First-principles data

[r²SCAN] hexagonal close-packed zinc: density of states within about 0.2 eV of the Fermi energy = 0.233 states/eV per atom, mean magnitude of the group velocity on the Fermi surface = 11.97 10⁵ m/s
[LDA] Sb2InP3 [P-6m2]: density of states within about 0.2 eV of the Fermi energy = 0.346 states/eV per atom
[GGA-PBEsol] VCr2Sn [Fm-3m] (remark: doubtful): density of states within about 0.2 eV of the Fermi energy = 0.411 states/eV per atom, mean magnitude of the group velocity on the Fermi surface = 1.777 10⁵ m/s, spin polarization near the Fermi level = -75.69 %, G_VRH = 81.38 GPa, Young's modulus E in the Hill approximation = 210.3 GPa, C11 = 262.1 GPa
[r2SCAN+rVV10] Hf2Ta3C5 [R-3m]: density of states within about 0.2 eV of the Fermi energy = 0.255 states/eV per atom
[vdW-DF2] RuNiBi2 [P-3m1], +1.6% biaxial strain in the (0001) plane: density of states within about 0.2 eV of the Fermi energy = 0.977 states/eV per atom, E(ε) − E(0) = 3.878 meV per atom, direction-averaged in-plane stress σip (positive for tension) = 1.530 GPa
[vdW-DF] Li2PdAl [F-43m]: density of states within about 0.2 eV of the Fermi energy = 0.384 states/eV per atom, mean magnitude of the group velocity on the Fermi surface = 8.322 10⁵ m/s
[r2SCAN+D3(BJ)] GaAl2PN4 [Pmm2]: density of states within about 0.2 eV of the Fermi energy = 0.110 states/eV per atom
[GGA-PBEsol] GaAlNAs [P3m1], -3% biaxial strain in the (0001) plane, other dimensions held: density of states within about 0.2 eV of the Fermi energy = 0.164 states/eV per atom, E(ε) − E(0) = 22.40 meV per atom, direction-averaged in-plane stress σip (positive for tension) = -7.786 GPa